Cu3 Mo4 [No. 69], +3.6% uniaxial strain along [001], other dimensions held by HISS -> electronic density of states near the Fermi level (within about 0.2 eV) 0.561 states/eV per atom
Te7O6F30 [R-3] by DFT (r2SCAN) (remark: doubtful: it includes the strain energy of another functional's geometry) -> formation enthalpy -1.9 eV per atom
Ge1 Pd1 Ti1 [No. 62] by DFT-LDA -> electronic density of states near the Fermi level (within about 0.4 eV) 0.453 states/eV per atom
F3 In2 [No. 12] by DFT (PBEsol) -> median photon energy of the optical transitions 4.187 eV
magnesium sulphide [No. 156] by vdW-DF-cx (remark: doubtful: it includes the strain energy of another functional's geometry) -> formation enthalpy -1.5 eV per atom [observed: MgS (niningerite, Fm-3m): formation enthalpy = -348 kJ/mol (298.15 K)]
C12H16NiO2S8 [No. 2] by r²SCAN+D3(BJ) -> softest optical mode frequency at q = 0 (negative if unstable) 41.47 cm⁻¹
Ga1 Gd1 Rh5 [No. 148] by PBE+U -> a-axis length 5.141 Å, lattice constant c 30.60 Å
lead tetroxide [No. 55], +1% biaxial strain in the (001) plane by hybrid DFT (HSE06) -> conduction-band effective mass 0.48 m_0